Within r2SCAN+rVV10, the reaction Ge-Ge + CH3OH → Ge-OCH3 + H-Ge of one molecule with one Ge-Ge bond in amorphous GeSe (at one 2.47 Å bond picked as typical, with the attacked Ge bonded to 2 Se and 2 Ge, and the leaving Ge to 2 Se and 2 Ge at angles of 91°, 102° and 151° to the bond) (remark: not checked against measurements; a learned potential made the glass) is found to have an energy of the molecule beside the bond before it reacts (relative to the free gas and the empty glass) of -0.72 eV.
Within RPBE//rev-vdW-DF2, SiH2Cl/TaSi2(10-12) (Si termination, CH3 precoverage 7.9 nm⁻²) (periodic surface cell of 1.53 square nanometres) (remark: the same calculation in rev-vdW-DF2 missed its lab check on clean surfaces; the surface itself rearranges; the layer has a lower arrangement that the search missed) is found to have a formation energy (against SiH4(g), HCl(g) and H2(g)) of -0.23 eV and a change in adsorption energy from the clean surface (positive if weaker) of 0.76 eV.
Within r²SCAN, an O atom (bonded to 1 In and 3 Zn; 3.42 Å from the defect) at interstitial H (charge -1; as a hydroxyl; nearest metals Zn at 2.2 Å, Zn at 2.4 Å, Zn at 2.5 Å, Zn at 2.5 Å and Zn at 2.6 Å) in indium zinc oxide (amorphous, 1 In per 2 Zn) (remark: not checked against measurements; a learned potential made the glass; it may ionize in a larger cell; metals trap two of the electrons, and in HSE06 such forms are almost never as stable as charge +1; includes a lasting rearrangement of the glass; without the cell's charged background, about 0.2 eV higher per unit of positive charge; with the core hole its sign may differ) is found to have an initial-state O 1s binding-energy shift (relative to its element's mean in the defect-free film) of -0.05 eV and an initial-state O 1s binding-energy shift (relative to the same atom without the defect) of 0.07 eV.
Substitutional chromium on the silicon site (Cr(Si)) in sinoite (disilicon dinitride oxide) (charge -1, spin 3/2, about C1 symmetry, nucleus: Si with 1 O at 1.63 Å and 3 N at 1.67 to 1.74 Å, 3.06 Å from the atom with the most spin) was studied in PBEsol on HSE06 geometries (remark: the isotropic part lacks core polarization), where its isotropic ²⁹Si hyperfine coupling a equals -9.65 MHz and its axial ²⁹Si hyperfine coupling b (A∥ = a + 2b) equals -0.79 MHz.
surface-bound AlH2Cl on aluminum-terminated NiAl(100) was studied in detailed balance with unit sticking on optB88-vdW//rev-vdW-DF2 (remark: the same calculation in rev-vdW-DF2 missed its lab check on binding energies), where its log10 of the desorption rate constant in s⁻¹ (200 °C) equals -10.6, its log10 of the desorption rate constant in s⁻¹ (300 °C) equals -5.9 and its log10 of the desorption rate constant in s⁻¹ (400 °C) equals -2.6.
An O atom (bonded to 2 In and 2 Ga; 2.61 Å from the defect) at an O vacancy holding one H (charge -1; as H on metal; the missing O was bonded to 4 Ga; nearest metals Ga at 1.4 Å, Ga at 1.8 Å, Ga at 2.3 Å, Ga at 2.5 Å and Ga at 3.3 Å) in indium gallium oxide (amorphous, 1 In per 5 Ga) was studied in r²SCAN (remark: such values missed their lab check; a learned potential made the glass; it may ionize in a larger cell; metals trap two of the electrons, and in HSE06 such forms are almost never as stable as charge +1), where its quadrupole coupling C_Q of ¹⁷O equals 2.79 MHz and its field-gradient asymmetry η equals 0.27.
Within r²SCAN, an O atom (bonded to 1 Ga and 3 Zn at 1.82 to 2.13 Å) in gallium zinc oxide (amorphous, 1 Ga per 1 Zn) (quenched structure 5, no defects) (remark: such values missed their lab check; a learned potential made the glass; the sign means little, as η is near 1) is found to have a quadrupole coupling C_Q of ¹⁷O of 1.05 MHz and a field-gradient asymmetry η of 0.93.
Within r2SCAN+rVV10, the band of the rock of CH3 bonded to N (mixed with the rock of CH3 bonded to C; the 3rd highest in wavenumber of 3 such; 2 modes per cell) at the reacting site after the step Hf(NEtMe)4 → Hf(NEtMe)3* + NEtMe* on bare β-Si3N4(0001) (1.5 nm² cell) (remark: the product may have lower forms) is found to have a share of the named motion in the band of 37 %.
Within G0W0@r2SCAN + r2SCAN relaxation energies, substitutional platinum on the lithium site (Pt(Li)) in ferroelectric lithium metatantalate (remark: spin-orbit coupling matters here, and is left out; less sure for a partly filled d or f shell; an unsure finite-size correction; the carriers may be the host's own; a charge may not be stable; the host's gap is unsure; not converged with the cell's size; not checked against measurements) is found to have a transition level above valence band (+4/+3) of 0.56 eV.
Within r2SCAN+rVV10, a single Al adatom on Ag(111) under 1.5% of biaxial tension is found to have a distance to the nearest Ag atom (at its lowest site) of 2.56 Å, a height above the clean surface's outermost atom (at its lowest site) of 1.85 Å, a Bader charge (at its lowest site) of 0.81 e, a magnitude of its Hirshfeld spin moment (at its lowest site) of 0.00 μB and an energy in the hcp hollow less that in the fcc hollow of 0.022 eV.
The etch step (*Ge)2(*SiH)Ge• + CH2F2(g) → (*Ge)2(*SiH)GeF + CH2F(g) (the dangling bond taking F from CH2F2) on dimerized Si0.5Ge0.5(100)-(2×1) with all dimer atoms singly capped by hydrogen (lateral cell size: 1.22 nm²) was studied in r2SCAN+rVV10 (remark: its k-points omit Γ, so the gap may be too wide; one random arrangement of the alloy), where its highest occupied level of the slab (before the step, relative to vacuum) equals -4.99 eV, its lowest unoccupied level of the slab (before the step, relative to vacuum) equals -4.10 eV and its highest occupied level of the slab (after the step, with any gaseous product gone, relative to vacuum) equals -5.38 eV.
Within r2SCAN+rVV10, the reaction Si-O + HCl → Si-Cl + H-O of one molecule with one Si-O bond in densified amorphous SiO2 network (for one representative 1.62 Å Si–O bond, attacked Si coordinated by 4 O, leaving O by 2 Si, Si–O–Si angle 139°) (remark: the glass is a bond-switching model) is found to have a zero-point correction to the energy of the molecule beside the bond before it reacts (relative to the free gas and the empty glass) of 0.09 eV.
Within DD-r2SCAN, substitutional osmium on the zinc site (Os(Zn)) in zinc(II) oxide (N↑ − N↓ equivalent to 1 μB at q = +3 and 0 μB at q = +2) (remark: such values missed their lab check) is found to have an emission width at 0 K (electron capture at charge +3) of 0.46 eV.
Within optB86b-vdW on r2SCAN geometries, vacancy-mediated migration of cobalt in trinickel silicide (Pm-3m) (Ni-site species + V_Ni pair, chemical-potential range cut off by elemental precipitation or spontaneous vacancies, stability against other compounds not imposed) (remark: the same calculation in r2SCAN missed its lab check; an upper bound; diffusion in real samples may be far faster) is found to have an activation energy of diffusion with equilibrium vacancies (Ni-rich) of 2.66 eV and an activation energy of diffusion with equilibrium vacancies (Si-rich) of 2.06 eV.
Within PBEsol ΔSCF on HSE06 geometries, an In atom (bonded to 4 O at 1.98 to 2.20 Å; 3.3 Å from the defect's centre; 6.7 Å into the amorphous In3GaZn2O8 from the other interface) at an O vacancy (charge 0; 6.8 Å into the amorphous In3GaZn2O8 from the interface) in a stack of a-Al2O3/a-In3GaZn2O8 stack (remark: atoms' shifts narrowly missed their lab check; one small model of the interface; includes a wider rearrangement of the stack; atoms move off their sites) is found to have a core-level In 3d binding-energy shift (relative to the mean line inside the amorphous In3GaZn2O8 without the defect) of 0.11 eV, an initial-state part of the In 3d shift (relative to the mean line inside the amorphous In3GaZn2O8 without the defect) of 0.14 eV and a final-state (screening) part of the In 3d shift (relative to the mean line inside the amorphous In3GaZn2O8 without the defect) of -0.03 eV.
Within r2SCAN+rVV10, the band of the antisymmetric C-H stretch of CH3 bonded to In (4 modes per cell) at the reacting site after the step InMe3 → InMe2* + Me* on Ru(0001) with hcp-site O at one-quarter-monolayer coverage in a (2×2) arrangement (slab model with a cell area of 1.0 nm²) (remark: such values missed their lab check in r2SCAN+rVV10; the product may have lower forms) is found to have a harmonic wavenumber of the band's lowest mode of 3112 cm-1 and a harmonic wavenumber of the band's highest mode of 3136 cm-1.
Within HISS, C_i near SiO2/4H-SiC on the polar (0001) and (0001̄) faces (model 3) (0.9 Å into the amorphous SiO2 from interface 1, the Si face, (0001), of 4H-SiC against SiO2, bonded to 1 C + 1 H at charge +2, bonded to 1 C + 1 H + 1 Si at charge -2) (remark: one site in one model; one charge is only metastable; the defect moves or rebonds away from this site; the same calculation in HSE06 missed its lab check) is found to have a transition level above valence band of 4H-SiC (0/-1) of 3.93 eV and a transition level above valence band of 4H-SiC (-1/-2) of 4.44 eV.
The recoil ejection of Al from the surface of bare AlN(10-10) surface (T = 0 K, cell area A = 0.93 nm², outward recoil ⊥ surface, Al bound to 4 substrate N atoms, height −0.76 Å relative to the topmost atom) was studied in r2SCAN molecular dynamics (remark: not checked against measurements; from the kinematics of one elastic head-on hit from behind, so not a sputtering threshold), where its minimum He ion energy to give the threshold recoil equals 38.0 eV, its minimum Ne ion energy to give the threshold recoil equals 17.5 eV, its minimum Ar ion energy to give the threshold recoil equals 17.8 eV, its minimum Kr ion energy to give the threshold recoil equals 23.2 eV, its minimum Xe ion energy to give the threshold recoil equals 30.2 eV and its minimum electron energy to give the threshold recoil equals 179 keV.
The yttrium-aluminum pair (Y(Hf)–Al(Hf)) in m-hafnium dioxide (charge -1, spin 1/2, about C1 symmetry, nucleus: Y with 7 O at 2.14 to 2.53 Å, part of the defect, 2.53 Å from the atom with the most spin) was studied in DD-PBE0 on HSE06 geometries (remark: this charge is never the stable one), where its net spin on the atom (in its Voronoi cell) equals 0.009 electrons.
A Si atom (bonded to 4 Si at 2.41 to 2.54 Å; 0.8 Å from the defect's centre; 4.0 Å into the Si from the interface) at a Si vacancy (charge -1; spin moment 1 μB; 4.6 Å into the Si from the interface) in a stack of HfO2 layer on the (001) surface of silicon was studied in PBEsol ΔSCF on HSE06 geometries (remark: atoms' shifts narrowly missed their lab check; one small model of the interface; the mean of any spin-split line; atoms move off their sites; the frozen core made Si's shifts 12% too large in test molecules), where its core-level Si 2p binding-energy shift (relative to the mean line inside the Si without the defect) equals 0.22 eV.
Mg on Si's site next to P on Si's site in 4H-SiC (P63mc) (4H polytype, charge 0, spin 1/2, on the quasi-cubic site of Si and the quasi-cubic site of Si, about C1 symmetry, nucleus: P with 4 C at 1.74 to 1.84 Å, part of the defect, 3.79 Å from the atom with the most spin) was studied in PBEsol on HSE06 geometries (remark: the isotropic part lacks core polarization; in a test radical the isotropic part was over 25% off the all-electron value), where its isotropic ³¹P hyperfine coupling a equals -3.41 MHz and its axial ³¹P hyperfine coupling b (A∥ = a + 2b) equals 0.53 MHz.
Within LAK on r2SCAN geometries, an O atom (bonded to 3 Ga; 3.99 Å from the defect) at an O vacancy (charge 0; the missing O was bonded to 3 Ga; nearest metals Ga at 1.3 Å, Ga at 1.4 Å, Ga at 3.0 Å, Ga at 3.2 Å and Ga at 3.5 Å) in gallium zinc oxide (amorphous, 5 Ga per 1 Zn) (remark: such values missed their lab check; a learned potential made the glass; includes a lasting rearrangement of the glass) is found to have a quadrupole coupling C_Q of ¹⁷O of 5.65 MHz.
Within r²SCAN, an O atom (of a hydroxyl; neighbours Ga at 2.03 Å (which has 5 O), Ga at 2.05 Å (6 O), Ga at 2.28 Å (6 O); H at 0.978 Å; 0.98 Å from the defect) at interstitial H (charge +1; as a hydroxyl; nearest metals Ga at 2.4 Å, Ga at 2.5 Å, In at 2.7 Å, Ga at 2.9 Å and Ga at 3.0 Å) in amorphous In-Ga-Zn oxide (In:Ga:Zn = 2:3:1) (remark: such values missed their lab check; a learned potential made the glass; the sign means little, as η is near 1) is found to have a quadrupole coupling C_Q of ¹⁷O of -6.04 MHz and a field-gradient asymmetry η of 0.91.
interfacial diffusion of Al at the Cu(111)/Ru(0001) coincidence interface (CSL-type match of 13:12 surface cells, in-plane rotation 16.1°, Ru strain -2.7% and -2.7%) was studied in GGA-PBEsol (remark: the same calculation in r2SCAN missed its lab check; an idealized interface), where its migration barrier of the pair of substitutional Al and a vacancy on Cu sites (along [-101]) equals 0.88 eV, its migration barrier of the pair of substitutional Al and a vacancy on Cu sites (along [1-21]) equals 0.88 eV, its migration barrier of the Al interstitial or interstitialcy (along [-101]) equals 0.45 eV and its migration barrier of the Al interstitial or interstitialcy (along [1-21]) equals 0.45 eV.
Within LAK on r2SCAN geometries, an In atom (with a share of the trapped electrons; neighbours O at 2.07, 2.17, 2.48 and 2.62 Å; nearest metal In at 2.73 Å; 2.67 Å from the defect) at interstitial H (charge -1; as a hydroxyl; nearest metals Ga at 2.4 Å, Ga at 2.6 Å, Ga at 2.6 Å, In at 2.7 Å and In at 3.4 Å) in indium gallium oxide (amorphous, 1 In per 1 Ga) (remark: such values missed their lab check, which had only other elements; a learned potential made the glass; metals trap two of the electrons, and in HSE06 such forms are almost never as stable as charge +1) is found to have a quadrupole coupling C_Q of ¹¹⁵In of -485 MHz and a field-gradient asymmetry η of 0.66.
Within a mean-field microkinetic model on r2SCAN+rVV10//rev-vdW-DF2 (worse than guessing on published processes), thermal ALD of Mo5Si3 on Si-terminated Mo5Si3(110) from MoO2Br2, then SiCl4, then H2 (doses: 10 Pa for 2 s then 100 Pa for 10 s then 100 Pa for 10 s, with 5 s purges) (remark: this model missed its lab check; some by-products' volatility is assumed; saturation is unsure, as dense layers rebuild the surface; no growth of Mo5Si3, with solid SiO2 favoured; that may be false, as this functional puts deposition too far uphill) is found to have a net Mo growth per cycle (400 °C) of 0.00 atoms/nm² and a net Si growth per cycle (400 °C) of 0.065 atoms/nm².
the reaction Al(CH3)2Cl* + Ti(CH3)Cl3* → Al(CH3)2Cl2* + Ti(CH3)Cl2* on Al-terminated Al3Ti(110) was studied in r2SCAN+rVV10//rev-vdW-DF2 (remark: this method puts whole depositions too far uphill; an adsorbate has partly split; may include the slab's own magnetism), where its reaction energy (each species adsorbed separately) equals 0.17 eV.
Within r²SCAN, an SnS-type monolayer of Pb2STe (Pb and S above, Pb and Te below) (relaxed from a polar start) (remark: not checked against measurements) is found to have a calculated band gap of 1.37 eV.
A Zn atom (bonded to 4 O; 3.19 Å from the defect) at interstitial H (charge -1; as H on metal; nearest metals Ga at 1.7 Å, In at 1.9 Å, Zn at 2.8 Å, Zn at 2.9 Å and Zn at 3.2 Å) in amorphous In-Ga-Zn oxide (In:Ga:Zn = 1:1:2) was studied in r²SCAN (remark: not checked against measurements; a learned potential made the glass; usually not the lowest form at this charge; without the cell's charged background, about 0.2 eV higher per unit of positive charge; with the core hole its sign may differ), where its initial-state Zn 1s binding-energy shift (relative to its element's mean in the defect-free film) equals 0.03 eV and its initial-state Zn 1s binding-energy shift (relative to the same atom without the defect) equals -0.20 eV.
Ga on C's site in C (Fd-3m) (charge +1, spin 1, about C3v symmetry, nucleus: C with 4 C at 1.52 to 1.55 Å, 2.34 Å from the atom with the most spin, mean of 3 alike) was studied in HSE (remark: probably depends on the cell's size), where its isotropic ¹³C hyperfine coupling a equals 5.79 MHz, its axial ¹³C hyperfine coupling b (A∥ = a + 2b) equals 2.23 MHz, its net spin on the atom (in its Voronoi cell) equals 0.031 electrons, its net s spin on the atom (in its PAW sphere) equals 0.002 electrons and its net p spin on the atom (in its PAW sphere) equals 0.023 electrons.
Chlorine trapped by the titanium vacancy in pentatitanium trisilicide (P63/mcm) (lowest of the inequivalent Ti sites, Cl coordinated by 5 Ti, vacancy formation included, Cl from HCl releasing H2, removed Ti referenced to the pure element) was studied in RPBE on rescaled r2SCAN geometries (remark: not checked against measurements; a site further from the vacancy may bind it more), where its solution energy (without zero-point energy) equals 2.45 eV and its solution energy (with zero-point energy from r2SCAN) equals 2.46 eV.
SiH3Cl* dissociation to SiH2Cl* + H* on the Si-terminated (011) surface of MnP-type RhSi, axes ordered b < a < c, with a precoverage of 12.6 Si per nm² (periodic surface cell of 1.58 square nanometres) was studied in RPBE//rev-vdW-DF2 (remark: the search may have missed a lower arrangement of the layer; the reactant is unbound in this method, so this means little), where its activation barrier from the adsorbed reactant equals 0.43 eV.